DFT results

When ordered Sn0.5Ge0.5(110) surface in #216 (6.6 Å film, hydrogen-capped) is calculated with DFT (PBE), the surface energy relative to the bulk and H2 molecules is 0.408 J/m².